DFT results

r²SCAN run on (100)-oriented SrZn2GeSi surface (space group #107), 8.7 Å thick layer finished: specific surface energy = 0.87 J m⁻²
MEAM (force field) run on (311)-oriented γ′-TiCo3 surface, 6.4 Å thick layer finished: specific surface energy = 2.66 J m⁻²
r2SCAN+SOC run on V5GaAl2 (space group I4/mmm), (100) surface, 3.7 Å film (remark: doubtful: it includes the strain energy of another functional's geometry) finished: specific surface energy = 2.14 J m⁻²
PBEsol run on Rh2ZnGe (space group Fm-3m), (110) surface, 10.6 Å film finished: specific surface energy = 1.38 J m⁻²
LDA run on (001)-oriented potassium cyanide surface (space group #59), 10.5 Å thick layer finished: specific surface energy = 0.45 J m⁻²
r²SCAN run on (010)-oriented SrZn2Al5 surface (space group #71), 14.6 Å thick layer finished: specific surface energy = 0.91 J m⁻²
r²SCAN run on (100)-oriented In2SnTeO8 surface (space group #65), 10.0 Å thick layer finished: specific surface energy = 2.24 J m⁻²
PBEsol+D3 run on (100)-oriented Sr4PbSe5 surface (space group #87), 4.9 Å thick layer (remark: doubtful: it includes the strain energy of another functional's geometry) finished: specific surface energy = 0.76 J m⁻²
LDA run on (001)-oriented FeSeS surface (space group #198), 5.5 Å thick layer (remark: doubtful: it includes the strain energy of another functional's geometry) finished: specific surface energy = 1.36 J m⁻²
r²SCAN run on (110)-oriented Rh4Al surface (space group #87), 8.4 Å thick layer finished: specific surface energy = 2.64 J m⁻²
HSE06 run on TiTa2Ru4Al (space group R-3m), (11-20) surface, 4.3 Å film (remark: doubtful: it includes the strain energy of another functional's geometry) finished: specific surface energy = 2.71 J m⁻²
r2SCAN+SOC run on ScHf3Pt2 (space group Pmc21), (110) surface, 7.9 Å film (remark: doubtful: it includes the strain energy of another functional's geometry) finished: specific surface energy = 2.14 J m⁻²